1. HgPbSe2 (P-6m2): r2SCAN+rVV10 ΔEf -0.18 eV atom⁻¹
2. InTe, 2D slab, biaxial in-plane strain ε = -2%: PBE0@PBE EA 3.29 eV
3. N2SrZr (R-3m), -0.8% biaxial strain parallel to (0001): DFT-LDA (remark: doubtful: the gap is so narrow that the bands may be crossed or inverted) computed bandgap 0.10 eV
4. B2CLuNi2 (I4/mmm): PW91 DOS within ~0.2 eV of EF 0.505 states/eV per atom
5. Na9Sn4 (Cmcm): vdW-DF DOS within ~0.4 eV of EF 0.284 states/eV per atom
6. wurtzite CdS (P63mc), +2.25% shear strain between [0001] and [1-100]: GGA-PBEsol minimum optical phonon frequency ω_min at the Γ point (imaginary modes negative) 41.83 cm^-1
7. smithsonite (CO3Zn) (R-3c), ε = +1.5% along [1-100], all other strain components zero: PBEsol+U computed direct gap Eg,dir 4.849 eV
8. FO4Tl (F-43m): GGA-PBE ΔEf 1.05 eV atom⁻¹